DFT results

PBEsol gives oxygen atoms randomly occupying nitrogen lattice sites in hafnium(III) nitride (Fm3̄m, No. 225) (5.8 defects per 100 lattice sites, i.e. 12% of the N sublattice) an atomic RMSD from ideal lattice sites of 0.04 Å and a largest principal strain against the perfect crystal at equal volume (in any cell, uncertain by up to 2 points) of 0.2 %. r²SCAN-D4//PBE0-D3(BJ) gives the gas-phase reaction [V(NEtMe)4]2 → 2 V(NEtMe)4 (remark: not checked against measurements; a ground state's spin is unsure; the dimer is a loose pair) a dissociation enthalpy ΔH at 298 K of 17.0 kJ/mol. r2SCAN predicts that Hf₀.₅Zr₀.₅O₂ (polar orthorhombic, No. 29) doped with La on 12.5% of cation sites and F on 6.25% of anion sites (zero stress, one Hf₁₄Zr₁₄La₄O₆₀F₄ SQS supercell, coherent switching, oxygen moving across the cation planes, Pbcm pathway) (remark: the same calculation in r2SCAN+rVV10 missed its lab check; real films switch at far lower fields) has an intrinsic coercive field from the maximum slope of the switching path, forward of 16.1 MV/cm and an Ec (intrinsic, max. path slope, backward) of 14.9 MV/cm. DLPNO-CCSD(T)/CBS//B3LYP-D4 plus ωB97M-V/SMD solvation gives Ge–O bond cleavage in Ge(OH)₃-OH by F⁻ in aqueous solution (3 additional explicit waters, etchant concentration 1 mol/L, associative mechanism, alternative to the lowest-energy path located) (remark: this method missed its lab check) a Gibbs free energy of activation ΔG‡ at 25 °C for the greatest climb from the reactants or any previously reached minimum of 78.5 kJ/mol. rev-vdW-DF2 gives the band of the torsion of OH bonded to Hf (mixed with the bend of OH bonded to two Hf; one mode per cell) at the reacting site after the step (O)2HfCl2* + H2O → (O)2HfCl(OH)* + HCl (earlier: HfCl4 binds at O-H and loses Cl as HCl, then the grafted group loses Cl as HCl to another O-H) on hydroxylated monoclinic HfO2(-111), with 2.3 terminal OH and 2.3 bridging OH per nm² (1.3 nm² cell) (remark: such values missed their lab check in r2SCAN+rVV10; the product may have lower forms) an ω_harm of 510 1/cm. a collision-limit estimate on ωB97M(2)//PBE0-D3(BJ) with Lindemann falloff predicts that the gas-phase reaction ZrF3 → ZrF2 + F (remark: not checked against measurements; a ground state's spin is unsure) has an upper-limit log10 k (k in s⁻¹) at 300 °C with 100 Pa of N₂ as bath gas of -46.5. r²SCAN-D4//ωB97X-D3(BJ) gives the gas-phase dissociative electron attachment e⁻ + Ge(OH)(hfac) → Ge(hfac) + OH⁻ (hfac: hexafluoroacetylacetonato) (remark: not checked against measurements) an Eth (thermochemical, 0 K) of 2.10 eV. PBEsol on r²SCAN geometries predicts that the antiphase boundary on (110) in CdTe (F-43m) (after sliding sideways from the ideal structure, with 10×10²⁰ free holes per cm³) (remark: not checked against measurements) has a planar fault energy of 692 mJ/m².